Calculations on NaPtIn2 (Fm-3m) with DFT-PBE yield an E_f of -0.31 eV atom⁻¹. Calculations on Ca3BN3 (P4/mmm) with DFT-r2SCAN yield an E_f of -1.27 eV atom⁻¹. Calculations on Ag3SeBr (P2_1/m) with r²SCAN+rVV10 yield an E_f of -0.22 eV atom⁻¹. With DFT-r2SCAN, we obtain for AgFeSe2 (Pna2_1) an E_f of -0.32 eV atom⁻¹.